DFT results

Sc2S (space group P4/nmm); HISS; calculated band gap: 0.0 eV